Calculations on 2H-silver gallium oxide (#194) with DFT-PBE yield a static dielectric constant of 11.6. With DFT-PBEsol, we obtain for Zn4S3Se (P3m1) a static dielectric constant of 9.2.